DFT results

Formula & Space group & Method & Elastic constant C44 [GPa] & Poisson's ratio (Hill average) & Longitudinal speed of sound in a polycrystal [km/s] & Transverse speed of sound in a polycrystal [km/s] & Elastic Debye temperature [K] \\
\hline
rhombohedral vanadium chromium germanide (V3Cr3Ge2) & R32 & PET-OMat-S (machine-learned potential) & 106.8 & 0.276 & 6.821 & 3.797 & 539.8 \\
hexagonal intermetallic MgYAu2 & P63/mmc & PET-OMAD-S (machine-learned potential) & 37.58 & 0.317 & 3.770 & 1.954 & 238.0 \\